Calculated properties

Ruddlesden-Popper Sr3Fe2O6 (space group I4/mmm) by DFT (r2SCAN) => degree of elongation of the equilibrium particle shape 1, flatness of the crystal's equilibrium form 1.18, fraction of the Wulff shape covered by the predominant {hkl} family 35 %, surface energy weighted by Wulff facet area fractions 0.89 J/m2, ΔE_f (5 nm particle) -2.419 eV/atom, equilibrium morphology sphericity 0.91
Nb3NiSi3(20-1) surface (space group C2/m), no spin by DFT (r2SCAN) => E_vac − E_F 4.5 eV
Ni2NbBO6 (space group Pnma) by hybrid DFT (HSE06) => maximum local moment m_max 1.71 μB, net magnetization 0.00 T, energy gain of the FM state over the most stable alternative spin configuration -1 meV per magnetic atom
Sc2In4O9 (space group P-3c1) by hybrid DFT (HSE06) => HSE06 Fermi surface complexity factor for electrons 1, HSE06 electron effective mass along the lightest direction 0.32 m₀, HSE06 electron effective mass along the heaviest direction 0.36 m₀, minimum vertical separation between the two lowest conduction bands near the CBM (HSE06) 0.84 eV, assured N_v*K* for electrons (HSE06) 1, assured conduction-band density of states effective mass at the HSE06 level 0.32 m₀
Ga2AlN3 (space group Cmc21) by an optimally tuned hybrid (PBE-based, with a spin-orbit correction) => calculated direct–fundamental bandgap difference (optimally tuned hybrid functional) 0.00 eV
Li3Sr2Ge5 (space group Ibam) by DFT (r2SCAN) => density ρ 4.49 g cm⁻³, formation energy ΔE_cp relative to the most competing phases 95 meV/atom, energy of cohesion 3.22 eV/atom, DOS at the Fermi level 0.16 per eV per atom
TcMn2C (space group Pnma) by DFT (r2SCAN) => magnetic moment per atom 0.0 Bohr magnetons per atom
Bi16Ge16IrTe47 (space group Cm) by r2SCAN+rVV10 => calculated bandgap 0.0 eV